First-principles data

Compound  Space group  System  Functional  Result
SrAl2Si2O8  C2/c  -  r²SCAN  nearest neighbours (Si–O) 1.61 Å; nearest neighbours (Al–O) 1.73 Å; nearest neighbours (Sr–O) 2.45 Å
Ba2MgSeO6  Fm-3m, #225  electron carriers  HSE06 + spin-orbit coupling  Seebeck coefficient at 300 K (doping 1e+18 per cm³) -356 μV/K; Seebeck coefficient at 300 K (doping 1e+19 per cm³) -171 μV/K; Seebeck coefficient at 300 K (doping 1e+20 per cm³) -49 μV/K